Computed values

When an O atom (bonded to 1 Ga and 3 Zn; 3.85 Å from the defect) at two interstitial H from a split H2 (charge 0; as one H on metal and a hydroxyl; the metals nearest to either H are Zn at 1.7 Å, Zn at 1.7 Å, Zn at 2.3 Å, Ga at 2.4 Å and Ga at 2.6 Å) in a-InGaZnO4 at a low density of 5.53 g/cm³ is calculated with DFT-r2SCAN (remark: not checked against measurements; a learned potential made the glass; with the core hole its sign may differ), the initial-state O 1s core-level binding energy shift relative to the O average in the defect-free film is 0.61 eV and the initial-state ΔBE(O 1s) vs. the same atom without the defect is 0.12 eV.

We ran PBEsol (partly with r²SCAN force constants) + T-matrix and Boltzmann transport on Co at a substitutional site in Ge (charge 0, 1 unpaired e⁻, defect conc. 1E20/cm³) (remark: the same calculation in r2SCAN missed its lab check; leaves out scattering by the defect's spin or reorientation; from a small supercell, whose images affect the defect strongly; the host's gap nearly or wholly closes in this functional; sensitive to a small gap between the defect's levels) and found that its average inverse relaxation time for phonon-defect scattering at 0.5 THz (mass term only) is 0.00050 ns⁻¹, its average inverse relaxation time for phonon-defect scattering at 1 THz (mass term only) is 0.0092 ns⁻¹, its average inverse relaxation time for phonon-defect scattering at 1.5 THz (mass term only) is 0.078 ns⁻¹, its average inverse relaxation time for phonon-defect scattering at 2 THz (mass term only) is 0.62 ns⁻¹, its average inverse relaxation time for phonon-defect scattering at 3 THz (mass term only) is 1.5 ns⁻¹ and its average inverse relaxation time for phonon-defect scattering at 4 THz (mass term only) is 0.33 ns⁻¹.

We ran rev-vdW-DF2 + harmonic transition-state theory on F out-diffusion at the Al-terminated θ-CuAl2(001) surface (surface coverage of 9.6 F atoms per nm², 7 per supercell, most weakly adsorbed atom going from its most favorable site no deeper than 2.15 Å to its most favorable surface site, the rest left on the surface) (remark: not checked against measurements; the layer reconstructs the surface, and other reconstructions may be lower; a whole plane shifted sideways, so it may depend on the slab's size; metastable, as a structure with a displaced host atom lies lower; the saddle leads to a state with a displaced host atom) and found that its log₁₀ rate constant (s⁻¹) at 200 °C is 9.0, its log₁₀ rate constant (s⁻¹) at 300 °C is 9.7 and its log₁₀ rate constant (s⁻¹) at 400 °C is 10.1.

When As at the Σ3 (111)[1-10] symmetric tilt grain boundary of bcc Mo (one solute per 0.69 nm² of boundary area) is calculated with DFT-r2SCAN (remark: only its sign was checked against measurements), the change in ideal work of separation per segregant atom, Rice-Wang thermodynamic model, segregant remaining at its as-fractured site (negative if embrittling) is -0.25 eV and the ΔW_sep (solute at its as-cleaved surface site) is -0.06 J/m2.

When OH on acac-precovered Rh(111) (1.3 acac/nm²) (1.57 nm² cell, acac: acetylacetonate) is calculated with rev-vdW-DF2 (remark: this method missed its lab check on clean surfaces; the clean surface's cell may differ in width), the weakening of adsorption relative to the clean surface (positive if weaker) is -0.14 eV.

When the reaction Al(CH3CH(CH2)CH3)I* → AlI* + CH3CH(CH2)CH3* on Al/Cu-terminated η2-CuAl(001) (axes b < c < a) is calculated with optB88-vdW//rev-vdW-DF2 (remark: the same calculation in rev-vdW-DF2 missed its lab check), the forward activation barrier from the adsorbed reactant is 0.61 eV.

When the aqueous cleavage of the Hf-O bond of HfF3-OHf(OH)3 (a cluster model of HfO2) by F⁻ (3 further explicit waters, etchant at 1 mol/L, a path on which the metal first binds the new group) is calculated with ωB97M-V/C-PCM//B3LYP-D4 (remark: this method missed its lab check; the change with temperature is unreliable; the metal has fewer neighbors than in many solids, so may react far more easily than its film; the metal may hold too few waters; ωB97M-V's barriers on metals are below measured ones; forms with a further bridge, which can be much lower, were left out), the lg(k/s⁻¹) per bond from Eyring theory at 80 °C and c(etchant) = 1 mol/L is 0.8.

When the reaction Ru(PhEt)(chd)* → Ru(cyclo[C(CH2CH2)CHCHCHCHCH])(chd)* + H* on Ru(10-15) precovered with 1.2 PhEt per nm² (1.69 nm² cell, PhEt: ethylbenzene, chd: 1,3-cyclohexadiene) is calculated with r²SCAN+rVV10//rev-vdW-DF2 (remark: the same calculation in rev-vdW-DF2 missed its lab check on clean surfaces' barriers; an adsorbate's ring lies on the surface, and has nearly left its metal), the forward activation barrier from the adsorbed reactant is 0.97 eV.